Task: estimate the DFT-PBEsol result for CsCl-type InRh (-2% biaxial strain in the (001) plane) (remark: doubtful).
Answer: energy relative to the unstrained cell -3.636 meV/atom

Q: What does PET-MAD-S 1.6 (machine-learned potential) give for ZnMg3O4 (#221) (+1% biaxial strain in the (001) plane)?
A: The energy relative to the unstrained cell is 1.792 meV/atom and the mean in-plane stress, positive in tension is 2.966 GPa.

Task: estimate the DFT-PBEsol result for Al3NAs2 (#119) (-1.5% uniaxial strain along [110]).
Answer: energy relative to the unstrained cell 1.417 meV/atom and uniaxial stress, positive in tension -1.665 GPa

Q: What does DFT-PBEsol give for NaLiAg2HfS4 (P-42m) (+2% biaxial strain in the (001) plane)?
A: The energy relative to the unstrained cell is 4.622 meV/atom and the mean in-plane stress, positive in tension is 1.499 GPa.